Calculated properties

Q: What does HSE06 on r2SCAN geometries give for a Ga atom (bonded to 4 O at 1.82 to 1.87 Å) (the higher in coupling of 2 such) in amorphous InGaZnO4 of low density (5.24 g/cm³) (defect-free, quenched sample 6) (remark: such values missed their lab check; a learned potential made the glass)?
A: The C_Q(⁷¹Ga) is 16.4 MHz.

Task: estimate the r²SCAN result for a Ga atom (neighbours O at 1.79, 1.85, 1.94 and 2.07 Å; nearest metal Ga at 3.01 Å; 2.43 Å from the defect) at an O vacancy (charge +2; the missing O was bonded to 3 Ga; nearest metals Ga at 2.4 Å, Ga at 2.5 Å, Ga at 2.6 Å, Ga at 3.5 Å and Ga at 3.5 Å) in Ga₂O₃ in the amorphous state (remark: such values missed their lab check; a learned potential made the glass; includes a lasting rearrangement of the glass).
Answer: C_Q(⁷¹Ga) 53.5 MHz and EFG asymmetry parameter η 0.61

Task: estimate the HSE06 on r2SCAN geometries result for a Ga atom (bonded to 5 O at 1.88 to 2.08 Å) in amorphous phase of In-Ga-Zn-O with 2:2:1 cation stoichiometry (undefected host, quenched structure no. 6) (remark: such values missed their lab check; a learned potential made the glass).
Answer: C_Q(⁷¹Ga) 14.1 MHz

Task: estimate the r²SCAN result for a Ga atom (bonded to 5 O; to 4 O without the defect; 2.43 Å from the defect) at interstitial H (charge -1; as a hydroxyl; nearest metals Ga at 2.4 Å, Zn at 2.6 Å, In at 2.9 Å, Zn at 3.0 Å and Zn at 3.0 Å) in amorphous phase of In-Ga-Zn-O with 1:3:2 cation stoichiometry (remark: such values missed their lab check; a learned potential made the glass; metals trap two of the electrons, and in HSE06 such forms are almost never as stable as charge +1; includes a lasting rearrangement of the glass).
Answer: C_Q(⁷¹Ga) 18.8 MHz and EFG asymmetry parameter η 0.87

Q: What does r2SCAN with semicore states give for a Ga atom (bonded to 5 O at 1.87 to 2.07 Å) in amorphous InGaO_x (In/Ga = 1/5) (undefected host, quenched structure no. 1) (remark: such values missed their lab check; a learned potential made the glass)?
A: The C_Q(⁷¹Ga) is 13.7 MHz.

Task: estimate the LAK on r2SCAN geometries result for a Ga atom (bonded to 6 O; 3.73 Å from the defect) at an O vacancy holding one H (charge +1; as H on metal; the missing O was bonded to 1 In, 1 Ga and 2 Zn; nearest metals Zn at 1.9 Å, Zn at 1.9 Å, In at 2.3 Å, Ga at 2.9 Å and Ga at 3.6 Å) in amorphous phase of In-Ga-Zn-O with 1:1:2 cation stoichiometry (remark: such values missed their lab check; a learned potential made the glass).
Answer: C_Q(⁷¹Ga) 14.3 MHz